First-principles data

Formula	Symmetry	Case	Theory	Remark	Largest shift of a host atom [Å]
MnCa2Br6	P-31m	neutral Ca_i, 27-atom cell	r²SCAN+rVV10	-	3.236
Li2MnSiO4	Pmn21	neutral O vacancy (site 3 of 3), 32-atom cell	DFT-HSE06	-	0.195
SnIn2CaO6	R3	neutral F_i, 30-atom cell	DFT-r2SCAN	-	0.242
Sn2S3Se	P3m1	neutral Kr_i, 24-atom cell	r²SCAN+D3(BJ)	-	0.519
Cd6SnO8	Fm-3m	neutral Sn interstitial, 30-atom cell	DFT-r2SCAN	-	0.101
Hf2InN	P63/mmc	neutral In interstitial, 32-atom cell	DFT-r2SCAN	-	0.927
MnGdCsSe3	Cmcm	neutral V_Se (next to 2 Mn), 36-atom cell	DFT-PBEsol	not the ground state	0.184
SnSi9	I-4	neutral Sn_i, 30-atom cell	DFT-r2SCAN	-	2.132